DFT-r2SCAN predicts that Ba3CuSi2 (barium copper silicide) [Pnma, orthorhombic] has a computed band gap of 0.00 eV.
r2SCAN+rVV10 gives C15H17N3O3S [P-1] a computed band gap of 2.09 eV.
DFT-r2SCAN predicts that LiMnIrO6 (lithium manganese iridium oxide) [C2, monoclinic] has a computed band gap of 0.13 eV.
DFT-HSE06 predicts that ClO18Ru6Sr4 [I23, cubic] has a computed band gap of 0.58 eV.
r2SCAN+rVV10 gives GeNiSe3 [C2/m, monoclinic] a computed band gap of 0.78 eV.
DFT-HSE06 gives LaCu3O4 [Pm-3n] a computed band gap of 0.00 eV.
DFT-HSE06 predicts that C3H9AlO9 [R-3] has a computed band gap of 7.06 eV.
DFT-HSE06 predicts that Ag2Cr3TaS8 (silver chromium tantalum sulfide) [R-3m, rhombohedral] has a computed band gap of 0.67 eV.
DFT-HSE06 predicts that Ba3Fe2Ge4O14 [C2, monoclinic] has a computed band gap of 3.71 eV.
DFT-HSE06 gives Sr2MnAmO6 (strontium manganese americium oxide) [Fm-3m, cubic] a computed band gap of 2.18 eV.
DFT-HSE06 gives CFe2Ge2Sr2 [C2/m, monoclinic] a computed band gap of 0.00 eV.
DFT-r2SCAN gives intermetallic La3Pd [Pnma, orthorhombic] a computed band gap of 0.00 eV.
DFT-HSE06 gives Ag2PdPt3S8 (silver palladium platinum sulfide) [P2/m, monoclinic] a computed band gap of 0.76 eV.
DFT-HSE06 gives DyHI2 [R3m, rhombohedral] (remark: 4f levels left out) a computed band gap of 3.66 eV.
DFT-r2SCAN predicts that AsC2Zr3 [P63/mmc, hexagonal] has a computed band gap of 0.00 eV.
DFT-HSE06 predicts that NbS4Ta2Te2 [P3m1, trigonal] has a computed band gap of 0.00 eV.
DFT-HSE06 gives USe2O7 [P-1] a computed band gap of 4.24 eV.
DFT-HSE06 gives CaNiVO(PO4)2 [Pnma] a computed band gap of 3.50 eV.
DFT-r2SCAN gives LaZrIr2Al [I-4m2] a computed band gap of 0.00 eV.
DFT-HSE06 predicts that Cs3O10S2V [P2/c, monoclinic] has a computed band gap of 4.86 eV.
DFT-HSE06 predicts that NaSrGaP2 [C2/m] has a computed band gap of 1.20 eV.
DFT-HSE06 gives BaMnCoAs2 (barium manganese cobalt arsenide) [I-4m2, tetragonal] a computed band gap of 0.26 eV.
DFT-HSE06 gives Ba3La3ScTe8 (barium lanthanum scandium telluride) [R-3m, rhombohedral] a computed band gap of 0.00 eV.
DFT-HSE06 predicts that K3MnIn3Br8 (potassium manganese indium bromide) [R-3m, rhombohedral] has a computed band gap of 3.45 eV.